crystal	space group	functional	remark	electron effective mass [electron masses]
K2SrCdCl6	Fm-3m	r2SCAN	-	0.41
RbLiO	P4/nmm	LDA	doubtful: it relaxed to a cell whose proportions differ from the given one's by over 8%	0.44
AlAsGeSe	P3m1, No. 156	mTASK	doubtful	0.53
PbZn$_3$Se$_2$Te$_2$	Amm2, No. 38	AK13	-	0.42
K2HgSiSSe3	Cm	TPSS	-	0.22
InSbO$_3$	R3m, No. 160	LMBJ	-	0.62
Na$_2$HgSiS$_2$Se$_2$	Fmm2, No. 42	r2SCAN+SOC	-	0.22
CsKSe	F-43m, No. 216	mBEEF	-	0.37
RbKAgRhH6	P3m1	TASK	-	0.79
RaAuTeF	P4/nmm, No. 129	HSE12s	-	0.32
Rb$_6$ICl$_5$	P-62m, No. 189	r2SCAN	-	0.42
ordered InSbSe$_{0.5}$S$_{0.5}$Te$_2$	Cm, No. 8	r2SCAN+D3(BJ)	doubtful: the gap is so narrow that the bands may be inverted	0.24
GaBNAs	P-6m2, No. 187	rev-vdW-DF2	doubtful: the gap is so narrow that the bands may be inverted	0.10
ZnWN2	P63/mmc	LDA	doubtful: the gap is so narrow that the bands may be inverted	0.44
Cu$_2$ZnCl$_4$	P-42m, No. 111	HSE06	-	0.37
Cs$_2$CdO$_2$	I4/mmm, No. 139	PBEsol	-	0.64
La$_2$In$_3$AgS$_8$	Imm2, No. 44	HISS	-	0.19
ordered LaInSe$_{2.5}$S$_{0.5}$	Cm, No. 8	HSE06+D3(BJ)	-	0.23
BaHBr$_2$	P2/m, No. 10	r2SCAN	doubtful	0.54
CaSc$_2$TiO$_6$	R3, No. 146	AM05	doubtful	4.19
Sc$_2$AlN$_3$	P2$_1$/m, No. 11	AK13	doubtful	0.41
SrPbSe$_2$	P4/mmm, No. 123	rSCAN	-	0.16
ordered Cd$_{0.75}$Zn$_{0.25}$S$_{0.25}$Te$_{0.75}$	R3m, No. 160	PBEsol	doubtful: the gap is so narrow that the bands may be inverted	0.06
SrCa$_5$Se$_6$	C2/m, No. 12	PBEsol	doubtful	0.37
Ca$_3$S$_2$Te	P-3m1, No. 164	PBEsol+D3(BJ)	-	0.36
Rb$_2$PbZnF$_6$	Fm-3m, No. 225	r2SCAN	-	0.75
CaAgGaTe$_3$	Cm, No. 8	r2SCAN	-	0.18
InPOS$_3$	P1, No. 1	TASK	doubtful	1.45
BaAuSi$_2$P$_3$	P2$_1$/m, No. 11	AM05	-	0.42
Ba$_2$Pb$_2$SbSe$_2$Br	I4/mmm, No. 139	r2SCAN	-	0.20
Ag2MgI4	P-42m	GFN1-xTB (tight binding)	doubtful	0.43
magnesium indium telluride	P-42m, No. 111	r2SCAN	-	0.15